Computed values

PBEsol gives CoNb$_8$N$_9$ [P$\bar{6}$m2, hexagonal] a volume of 11.0 Å³ per atom.